Computed values

With DFT (PBEsol), we obtain for CuSnAsSe (R3m, No. 160) a C33 of 116.3 GPa, a C44 of 20.05 GPa, an isotropic Poisson ratio (VRH) of 0.325, a longitudinal sound speed in the polycrystalline material of 4.064 km s⁻¹, a shear sound speed (polycrystalline) of 2.069 km s⁻¹ and a θD from elastic constants of 239.8 K.

Calculations on NiPt3 (R-3m, No. 166) with r2SCAN meta-GGA yield a density of states within about 0.4 eV of the Fermi energy of 1.033 states/eV per atom, a spin polarization P close to the Fermi level of -31.24 % and a largest on-site spin moment of 1.072 Bohr magnetons.